Simulation summary

KO5PuRb2 (space group Immm, no. 71) by r2SCAN → V/N 19.2 A^3/atom
IrPt2Sc4 (space group R-3m, no. 166) by r2SCAN → R(450 nm) 36 %, R(550 nm) 52 %, R(633 nm) 55 %, R(650 nm) 55 %
Br3ClS (space group Pmn21, no. 31) by r²SCAN+rVV10 → mean atoms-in-molecules (AIM) charge on S 0.40 e, mean atoms-in-molecules (AIM) charge on Br -0.07 e, mean atoms-in-molecules (AIM) charge on Cl -0.18 e
La2S5Ti (space group Pnma, no. 62) by r2SCAN → E_f -2.12 eV per atom
As4La2MgNi3 (space group P-4m2, no. 115) by r2SCAN → color coordinate L* 74, CIELAB red-green coordinate a* -2, b* value 2, C* 3
AsBrO8Pr4 (space group P42/m, no. 84) by r²SCAN shifted to the HSE06 gap → ordinary refractive index at 589 nm 1.98, real part of the refractive index for E ∥ c at 589 nm 1.94
Ba2Ge5O18Si3 (space group P-6, no. 174) by r2SCAN → calculated bandgap 4.15 eV
MgNiIr4Ga2 (space group P4/mmm) by r2SCAN → site-resolved magnetic moment (Ni) 1.16 Bohr magnetons, site-resolved magnetic moment (Ir) 0.24 Bohr magnetons
SrIrPt (space group Imma) by r2SCAN → electric field gradient Vzz at Sr -1.28 ×10²¹ V/m², η of the EFG at Sr 0.19, magnitude of the Sr quadrupole coupling constant 9.47 MHz, highest nuclear quadrupole resonance frequency of strontium 1.57 MHz
Ca3P4U (space group P2/c, no. 13) by HSE06 → calculated minimum direct band gap 1.62 eV, calculated band gap with SOC 1.14 eV, calculated spin-orbit-corrected direct band-gap energy 1.14 eV
CsLiSO4 (space group Pnma) by r2SCAN → E_hull 0.0 meV atom⁻¹, energy of cohesion 4.43 eV per atom, theoretical density 3.47 g/cm3
Cu2Mg6Pt (space group Immm, no. 71) by r2SCAN → bare Drude plasma energy 4.90 eV, smallest principal Drude plasma energy ħω_p 4.57 eV, ħω of the lowest plasmon 10.91 eV, −Re(ε)/Im(ε) at a wavelength of 633 nm 1.5, solar absorptance αs (opaque) 21 %, daylight transmittance of a 10 nm film 28 %